Computed values

PET-MAD-S 1.6 (machine-learned potential) predicts that ordered Hg₀.₄Zn₀.₆Se₀.₄Te₀.₆ (R3m) has a ΔE_f of -0.48 eV atom⁻¹. DFT-PBEsol predicts that Cd2Be3STe4 (R3m) has a ΔE_f of -0.36 eV atom⁻¹. BLYP predicts that ZnGa₆SiN₈ (P4̄2m) (remark: doubtful: it includes the strain energy of another functional's geometry) has a ΔE_f of -0.57 eV atom⁻¹. DFT-PBEsol predicts that MoCu₃ (P6₃/mmc) has a ΔE_f of 0.34 eV atom⁻¹. rVV10 gives NbSn₃S₈ (P3̄m1) a ΔE_f of -0.61 eV atom⁻¹. DFT-HSE06 gives MnPtO₃ (R3̄) (remark: doubtful: it includes the strain energy of another functional's geometry) a ΔE_f of -1.09 eV atom⁻¹. mBEEF gives Ga₂S₂Te (I4₁md) a ΔE_f of -0.65 eV atom⁻¹. rVV10 predicts that ordered Ba₂Sb₀.₅As₀.₅ (Cmcm) (remark: doubtful: it includes the strain energy of another functional's geometry) has a ΔE_f of -0.87 eV atom⁻¹. DFT-HSE06 gives Rb₂AuH₅ (I4mm) a ΔE_f of -0.16 eV atom⁻¹. DFT (LDA) gives ScMoCr₄ (F4̄3m) a ΔE_f of 0.03 eV atom⁻¹. DFT-HSE06 gives La₃CuN₃ (P4/mmm) (remark: doubtful: it includes the strain energy of another functional's geometry) a ΔE_f of -1.15 eV atom⁻¹. DFT-PBEsol gives Sc2HfZn6 (P6/mmm) a ΔE_f of -0.34 eV atom⁻¹. rVV10 gives Zr₃PtS₄Se₄ (P3m1) a ΔE_f of -1.16 eV atom⁻¹. DFT-PBEsol gives Mn₃Fe₅ (R32) (remark: doubtful: the cell isn't fully relaxed) a ΔE_f of 0.09 eV atom⁻¹. DFT-HSE06 gives MoRh₆Sn (P4/mmm) a ΔE_f of -0.41 eV atom⁻¹. SevenNet-0 (machine-learned potential) gives AlBiO₄ (P3₁21) a ΔE_f of -1.53 eV atom⁻¹. DFT-PBEsol predicts that MgCd₂BiClI₂ (Pm) has a ΔE_f of -0.65 eV atom⁻¹. MACE-MPA-0 (machine-learned potential) gives ordered ZnS₀.₆Te₀.₄ (C2) a ΔE_f of -0.65 eV atom⁻¹. vdW-DF2 gives LiSbO₂ (C2/c) a ΔE_f of -1.84 eV atom⁻¹. DFT-r2SCAN gives CoPtCu₁₀ (C2/m) a ΔE_f of -0.01 eV atom⁻¹. DFT-HSE06 predicts that Zr₃CuAu₅Al₃ (Imm2) has a ΔE_f of -0.55 eV atom⁻¹. DFT-PBEsol predicts that CaAg₂Ga₃ (P6/mmm) has a ΔE_f of -0.30 eV atom⁻¹. DFT-PBEsol predicts that Ca6Se3TeS2 (C2/m) has a ΔE_f of -2.01 eV atom⁻¹. DFT-PBEsol predicts that V₄AuC₂S (P6̄m2) has a ΔE_f of -0.66 eV atom⁻¹.